Compound & Case & Functional & Remark & Harmonic wavenumber [cm-1] \\
\hline
Si(001)-2×1 with all other surface sites capped by H & band of the scissor of AsH2 bonded to Ge (one mode per cell) at the reacting site after the step AsH3(g) → AsH2* + H* (at the two atoms of one dimer (bare Ge and bare Ge)), 2.4 nm² supercell & rev-vdW-DF2 & the product may have lower forms & 944 \\
low quartz (SiO2) & B-for-Si substitution (B_Si), charge -1, C2 symmetry, local vibrational mode: the 2nd highest of 2, in a phonon gap & RPBE at r²SCAN's lattice & its lab check passed, but had no case like this; may lie within the host's longitudinal optical band & 866 \\